First-principles data

| compound | system | method | remark | quadrupole coupling C_Q of ¹⁷O [MHz] | field-gradient asymmetry η |
|---|---|---|---|---|---|
| amorphous InGaZnO₄ with a low mass density of 5.53 g cm⁻³ | O atom (bonded to 1 In and 2 Ga; 2.80 Å from the defect) at interstitial H (charge +1; as a hydroxyl; nearest metals In at 2.6 Å, In at 2.6 Å, In at 2.7 Å, Ga at 2.8 Å and Ga at 2.8 Å) | DFT-r2SCAN | such values missed their lab check; a learned potential made the glass; includes a lasting rearrangement of the glass | 6.14 | 0.12 |